At the PBEsol on r2SCAN+rVV10 geometries level, a slab model of the orthorhombic Pca21 ZrO₂ (001) surface (free-standing, 6 cation layers) (27 Å² surface cell with NH occupying 2 of the O sites on each side, polar along [001], faces identified by polarization as cut) (remark: not checked against measurements; the film left that phase as it relaxed, and what it became depends on the search) shows an area-normalized excess energy ΔE/2A (average of both faces, relative to the crystal and free NH₃ and H₂O at 0 K) of 2.710 J m-2 and a ΔE vs. bulk m-phase (P21/c) and free NH₃ and H₂O at 0 K of 804.8 meV per cation. According to r2SCAN+rVV10, a slab model of the orthorhombic Pca21 Hf₀.₅Zr₀.₅O₂ (111) surface (free-standing, 5 cation layers) (polarized along c, alternating planes of hafnium and zirconium, 2 oxygen per 45 Å² of each face exchanged for 2 fluorine apiece) (remark: not checked against measurements; includes the effect of the field from its faces' net charge) has an area-normalized excess energy ΔE/2A (average of both faces, relative to the crystal and free HF and H₂O at 0 K) of 0.097 J m-2, a ΔE vs. bulk m-phase (P21/c) and free HF and H₂O at 0 K of 66.3 meV per cation and a ΔE_rxn per O exchanged for 2 F (clean-slab reference, HF consumed, H₂O formed, negative if favored) of -2.217 eV. At the r2SCAN+rVV10 level, a slab model of the orthorhombic Pca21 HfO₂ (111) surface (free-standing, 5 cation layers) (c as the polar axis, 4 surface oxygen exchanged one-for-one for NH on each side per 45 Å² cell) (remark: not checked against measurements; includes the effect of the field from its faces' net charge) shows an area-normalized excess energy ΔE/2A (average of both faces, relative to the crystal and free NH₃ and H₂O at 0 K) of 3.353 J m-2, a ΔE vs. bulk m-phase (P21/c) and free NH₃ and H₂O at 0 K of 984.7 meV per cation and a formation energy per NH replacing one O of the pristine slab, using NH₃ and producing H₂O (negative if favorable) of 1.114 eV.